Computed values

Compound; Space group; Theory; Remark; net magnetization [μB/atom]
Hf2Ge; I4/mcm; r²SCAN; -; 0.00
weberite-type Ag₂Te₂O₇; -; r²SCAN; -; 0.00
Pb₂Ga₁₄La₃; I4/mmm; r²SCAN; -; 0.00
BaGe₆N₈; Imm2; r²SCAN; -; 0.00
NiV₂O₆ (nickel metavanadate); Pmma; HSE06; the magnetic order is undecided; 0.22
In₁₆PbSe₇S₁₆; Cmm2; HSEsol; -; 0.00
Ac₉BaGe₂S₈; P4/nmm; r²SCAN; -; 0.00
Heusler GaCu₂Sc; -; r²SCAN; -; 0.00
PtCo₃C; Pm3̄m; r²SCAN; -; 1.13
high-pressure clinoenstatite (magnesium metasilicate); C2/c; HSE06; -; 0.00
GaNiMg; P4/nmm; r²SCAN; the magnetic order is undecided; 0.00
Sn₂RhNiCo₂Mn₂; P4̄m2; r²SCAN; -; 1.38
CaP₂O₆ (calcium metaphosphate); C2/c; r2SCAN+rVV10; -; 0.00
HgAg₂GeSe₂S₂; C2; r2SCAN+rVV10; -; 0.00
La2Pt5B2; P4/mmm; r²SCAN; -; 0.00
Mo₂Ra₃O₉; Cm; r2SCAN+U; -; 0.00
Na₃GaO₅; P1̄; r²SCAN; -; 0.00
RbScAl4CSe6; F-43m; r2SCAN+rVV10; -; 0.00
FeWO₄ (iron(II) tungstate); Cmmm; r2SCAN+U; -; 0.00
Tm₂RaSe₄; Pnma; r²SCAN; 4f moments left out; 0.00
Sc₃Si₂S; Pmma; r²SCAN; the magnetic order is undecided; 0.07
ScBiSrBaO₆; I4̄; r²SCAN; -; 0.00
diamond cubic silicon; Fd3̄m; r2SCAN+rVV10; -; 0.00
AgBiS₂ (silver bismuth disulfide); Pnma; r²SCAN; -; 0.00